First-principles data

cubic Ta2MoTc (Fm-3m) / r2SCAN / formation enthalpy -0.4 eV atom⁻¹
c-boron monoarsenide, (331) facet / PBEsol (remark: may be polar) / specific surface energy 1.9 J/m²